As3Se2 (R-3m, no. 166), Pb_{As} (3-fold site), 1-in-21 replacement
functional: r2SCAN+D3(BJ)
substitution energy E_sub: -0.48 eV

ZrPd2Zn2, (100) film, with a thickness of about 11 Å, orientation given in the ordered crystal's own axes
functional: rev-vdW-DF2
workfunction: 4.72 eV

Mo2SSe2Te (P-6m2)
functional: rVV10
G_VRH: 30.79 GPa
Young's modulus (Voigt–Reuss–Hill average): 76.38 GPa
c11: 158.7 GPa
c12: 39.93 GPa
c13: 13.97 GPa

LaRhP (P63/mmc), (11-20) surface, 8.2 Å film
functional: r2SCAN
surface energy: 1.40 J m⁻²

(100)-oriented Pt2GeSn surface (Pmmn, no. 59), 11.9 Å thick film
functional: r2SCAN
avg. NN distance r_NN: 2.564 Å
extent of the slab's atomic coordinates along the surface normal: 10.15 Å
shortest interatomic distance: 2.457 Å

Hf2TaS3Se3 (P3m1, no. 156)
functional: v2-sregTM
electronic DOS in a window of about ±0.4 eV centered on the Fermi energy: 0.273 states/eV per atom

(100)-oriented MgScHf surface (P4/nmm, no. 129), 6.3 Å thick film
functional: r2SCAN
remark: doubtful
electronic DOS in a window of about ±0.2 eV centered on the Fermi energy: 1.235 states/eV per atom

Ti8Al2CN3O2 (Cm)
functional: r2SCAN
volume: 11.5 A^3/atom

V3Mn2Co (P4/mmm, no. 123)
functional: SevenNet-0 (machine-learned potential)
G_VRH: 34.19 GPa
Young's modulus (Voigt–Reuss–Hill average): 97.20 GPa
c11: 251.0 GPa
c12: 190.3 GPa
c13: 182.3 GPa
c33: 245.2 GPa

CuAs2Se (P3m1), sheet, 2 layers
functional: r2SCAN
electronic DOS in a window of about ±0.2 eV centered on the Fermi energy: 0.401 states/eV per atom

Sn3Si3CGe5 (Cm, no. 8), As_{Ge} (site 1 of 5), 1-in-15 replacement
functional: r2SCAN
electronic DOS in a window of about ±0.4 eV centered on the Fermi energy: 0.140 states/eV per atom

Sn6SiO8 (F-43m), Re substituting for Sn, 8.33% Re
functional: PBEsol
calculated highest occupied to lowest unoccupied eigenvalue gap: 0.000 eV

Nb2PtAl3 (P63/mmc, no. 194)
functional: PBEsol
electronic DOS in a window of about ±0.4 eV centered on the Fermi energy: 0.422 states/eV per atom
G_VRH: 108.5 GPa
Young's modulus (Voigt–Reuss–Hill average): 270.8 GPa
c11: 315.3 GPa
c12: 85.14 GPa
c13: 118.3 GPa

beta-WB (Cmcm)
functional: BLYP
electronic DOS in a window of about ±0.4 eV centered on the Fermi energy: 0.385 states/eV per atom

Cu3Ga3Se2Te4 (C2, no. 5), Ni_{Cu} (site 1 of 3), 1-in-6 replacement
functional: HISS
calculated max. energy gap near E_F: 1.690 eV
calculated highest occupied to lowest unoccupied eigenvalue gap: 1.690 eV
cell spin magnetic moment: 1 μ_B
maximum local spin moment: 0.949 μ_B

Nb3VO8 (C2/m, no. 12)
functional: PBEsol
volume: 12.9 A^3/atom

(110)-oriented RuPt surface (P4/mmm, no. 123), 5.7 Å thick film
functional: r2SCAN+rVV10
workfunction: 5.24 eV

IrPd2Sn4, (10-11) film, about 11 Å thick (on the ordered crystal's own axes), with Pb for the outermost Sn
functional: v2-sregTM
workfunction: 3.98 eV

(11-20)-oriented Nb4InC2Bi surface (P-6m2, no. 187), 8.1 Å thick film
functional: PBEsol
electronic DOS in a window of about ±0.2 eV centered on the Fermi energy: 0.671 states/eV per atom

CsHSe (P-1), neutral Cs vacancy, 36-atom cell
functional: HSE06
calculated max. energy gap near E_F: 3.784 eV
calculated highest occupied to lowest unoccupied eigenvalue gap: 0.000 eV

(101)-oriented CoNi4Cu surface (P4/mmm, no. 123), 7.2 Å thick film
functional: EAM (force field)
surface energy: 2.00 J m⁻²

(100)-oriented Pt2GeSi surface (Pmc21, no. 26), 9.1 Å thick film
functional: r2SCAN+SOC
surface energy: 1.39 J m⁻²

BiIn3Se6 (P21/m), (010) surface, 4.1 Å film
functional: LDA
CBM depth below vacuum: 4.31 eV

CaMg5Cu2 (Immm, no. 71)
functional: optB88-vdW
remark: doubtful: it includes the strain energy of another functional's geometry
enthalpy of formation: -0.12 eV per atom

Cu2HgSiSe2Te2 (Fmm2)
functional: PET-OMat-S (machine-learned potential)
enthalpy of formation: -0.19 eV per atom

PbHf2ZrO7 (P21/m, no. 11)
functional: LAK
calculated energy band gap: 3.63 eV

(11-20)-oriented WTiSi2C4 surface (P3m1, no. 156), 6.3 Å thick film
functional: HSE12s
remark: doubtful: it includes the strain energy of another functional's geometry
surface energy: 2.22 J m⁻²

InGa3AsSb3 (Pmm2), neutral As-on-Sb antisite (site 3 of 3), 32-atom cell
functional: r2SCAN
calculated highest occupied to lowest unoccupied eigenvalue gap: 0.000 eV

NbGa (I41/amd, no. 141)
functional: PET-OMAD-S (machine-learned potential)
volume: 16.3 A^3/atom

Pt3Bi2Se2 (I213, no. 199), Pd_{Pt}, 1-in-12 replacement
functional: r2SCAN+SOC
remark: doubtful: it includes the strain energy of another functional's geometry
substitution energy E_sub: -0.27 eV

lanthanum yttrium oxide (LaYO3) (C2/m, no. 12)
functional: PET-MAD-S 1.6 (machine-learned potential)
incompressibility: 121 GPa

Co5Ag2Cu (P3m1, no. 156)
functional: r2SCAN
electronic DOS in a window of about ±0.4 eV centered on the Fermi energy: 0.628 states/eV per atom
spin polarization near the Fermi level: -57.38 %
maximum local spin moment: 1.988 μ_B